Calculated properties

compound; space group; case; theory; remark; result
a-In-Zn-O (cation ratio In:Zn = 1:2); -; hydroxyl's O at interstitial H (charge +1); r2SCAN with half a core hole; "such values missed their lab check; a learned potential made the glass; some sites aren't minima in HSE06; some sites include a lasting rearrangement of the glass"; "mean O K-edge XAS centroid shift over 27 sites, relative to the same atom in the defect-free structure 1.43 eV; O K-edge absorption centroid shift relative to the same atom without the defect, minimum over 27 sites 1.11 eV; shift in the centre of gravity of the O K-edge absorption with respect to the same atom in the absence of the defect, maximum across 27 sites 1.77 eV; SD (1σ) of the shift in O K-edge XANES centroid energy over 27 sites 0.17 eV; per-atom defect-induced shift of the O K-edge centroid, averaged over the 3 O sites coordinated by 2 In 1.38 eV; shift of the intensity-weighted mean energy of the oxygen K-edge absorption from the same atom's defect-free value, averaged across the 6 sites where the absorber is bound to 2 In and 1 Zn 1.50 eV"
amorphous InGaZnO₄ (a-InGaZnO₄); -; O atom (of those within 4 Å) whose 1s level changes most at an O vacancy (charge +2); r2SCAN with half a core hole; "such values missed their lab check; a learned potential made the glass; some sites include a lasting rearrangement of the glass"; "centre of gravity of the oxygen K-edge absorption spectrum in the range 528–548 eV (broadened by 1 eV, calibrated to the experimental ZnO peak), mean for the 7 sites with 1 In and 2 Ga nearest neighbours 538.91 eV; normalized first moment of the O K-edge absorption spectrum over 528–548 eV (1 eV broadening, calibrated to the measured ZnO peak, 8-site average for O bound to 1 In, 1 Ga and 1 Zn) 538.79 eV; normalized first moment of the O K-edge absorption spectrum over 528–548 eV (1 eV broadening, calibrated to the measured ZnO peak, 11-site average for O bound to 1 In, 1 Ga and 2 Zn) 538.64 eV; O K-edge XANES onset energy shift with respect to the same atom in the defect-free host, 71-site average -0.10 eV; change in onset energy of an atom's O K-edge absorption on introducing the defect, lowest of 71 sites -1.15 eV"
tetragonal (P42/nmc) ZrO2 with Sc on 6.25% of the cation sites and H on 3.12% of the anion sites; -; stress-free, one quasi-random Zr30Sc2O62H2 cell; r²SCAN; not checked against measurements; theoretical E_gap (counting any defect levels) 4.37 eV
Cl-Si(100)(2×1) with one Si-Cl bond on each dimer atom; -; one impact of a neutral 50 eV Ar atom, incident at 55° from the normal, on a line that passes 0.91 Å from Cl 1.9 Å above the top and 1.65 Å from Si 1.2 Å below the top, slab at 0 K; RPBE molecular dynamics; "not checked against measurements; one trajectory, not a mean"; "kinetic energy of the scattered Ar 3.51 eV; reflected Ar energy as a percentage of its incident energy 7.0 %"
wurtzite aluminum nitride; -; Al-site Hf adjacent to a N interstitial, charge +1, C1 but nearly Cs symmetry; RPBE at r2SCAN's lattice; the structure changed as it relaxed; bond length r(N–N) in the defect center 1.371 Å
the aqueous oxidation of the Ge-Ge bond of Ge(GeH3)2(OH)-GeH3 (a cluster model of germanium) by peracetic acid; -; 3 further explicit waters, etchant at 1 mol/L, one-step oxidation; PBE0-D3(BJ)/SMD//B3LYP-D4; "this method missed its lab check; ωB97M-V's barriers for Ge and SiGe are far above those from measured etch rates"; log10 k (Eyring, per bond, k in s⁻¹, 25 °C, 1 M etchant) -6.0
HfO2; Pca21; Mg on Hf's site next to Mg on Hf's site, charge -1, spin 1/2, about C1 symmetry, nucleus: O with 1 O at 1.33 Å, 1 Mg at 2.06 Å and 1 Hf at 2.30 Å, with the most spin; r2SCAN on HSE06 geometries; "this charge is never the stable one; the electron may be partly the host's own"; integrated spin magnetization in the atom's Voronoi volume 0.460 electrons
α-quartz silica; -; O-site F adjacent to Si-site Zr, in its lowest form at each charge; DD-r2SCAN; not checked against measurements; "P_min (q = +1, E_F at VBM), lowest principal value of the elastic dipole tensor P_ij (P > 0 for expansion) -3.3 eV; elastic dipole tensor, middle principal component, q = +1, E_F at VBM, positive if the defect expands the lattice 1.6 eV; elastic dipole tensor, max. principal value (q = +1, E_F at VBM, > 0 for expansion) 7.6 eV"
amorphous Ir₄₅Ta₅₅ with one Ir atom replaced by Nb; -; mean over sites; r²SCAN; a learned potential made the glass; "Q_B(Nb) 0.83 e; atoms-in-molecules (AIM) volume of Nb 13.9 Å^3; Nb magnetic moment 0 Bohr magnetons; first-neighbour distance of the Nb atom 2.59 Å"
single Cu adatom on the Al_0.75Ti_0.25 top layer of Al(111); -; -; r2SCAN+rVV10; "not checked against measurements; the adatom is metastable, as it's lower once it enters or rearranges the surface; the added element's arrangement is assumed"; activation energy for adatom hopping along the easiest direction 0.188 eV
interstitially incorporated Ba in amorphous Si₂N₂O; -; charge 0, mean over cells; r²SCAN; "a learned potential made the glass; the guest binds to a flaw of the glass in some cells"; "net spin moment at the start of migration 0.0 Bohr magnetons; nearest-neighbour distance of Ba in the initial state of migration 2.56 Å; deformation energy of the glass, initial site of the hop 5.78 eV"
SiH₃N(CH₃)₂* → SiH₂N(CH₃)₂* + H* on the Si-terminated CoSi₂(111) surface with 3.6 CO/nm² preadsorbed; -; 1.12 nm² cell; r2SCAN+rVV10//rev-vdW-DF2; "the same calculation in rev-vdW-DF2 missed its lab check on clean surfaces' barriers; the clean surface was searched harder than the layer; the clean surface's value is doubtful"; difference in gas-referenced transition-state energy between the covered and clean surfaces (covered − clean) 0.26 eV
ditungsten carbide (W₂C); P3̄1m, no. 162; Rhᵢ migration; RPBE on r2SCAN geometries; not checked against measurements; "E_m in the (001) plane 1.43 eV; migration barrier in all three dimensions 2.36 eV; formation energy of the highest transition state for Rh migration, referenced to bulk Rh 5.46 eV"
amorphous 3:1:2 indium-gallium-zinc oxide; -; "O atom (bonded to 2 In and 1 Ga; 3.33 Å from the defect) at an O vacancy with one H 2.8 Å away (charge -1; as H on metal; the missing O was bonded to 1 In, 1 Ga and 2 Zn; the metals nearest to the vacant site are Ga at 1.5 Å, In at 1.8 Å, Zn at 2.7 Å, Zn at 2.9 Å and Zn at 3.0 Å)"; HSE06 on r2SCAN geometries; "such values missed their lab check; a learned potential made the glass; it may ionize in a larger cell; metals trap two of the electrons, and in HSE06 such forms are almost never as stable as charge +1"; ¹⁷O NMR quadrupolar coupling parameter C_Q 5.12 MHz
bare Rh(111) surface; -; ordered monolayer of the amine C4H11N (R-NH2 → RNH2*, R = butyl), 4.02 molecules per nm², 1 per cell; rev-vdW-DF2; "this kind of calculation missed its lab check; such tilts were far too large"; chain tilt angle from the surface normal 54 deg
gas-phase dissociative ionization e⁻ + SbCl2(NEtMe) → SbCl(NEtMe) + Cl⁺ + 2 e⁻; -; -; PBE0-D3(BJ)//ωB97X-D3(BJ); not checked against measurements; thermochemical threshold E_th(0 K) 16.46 eV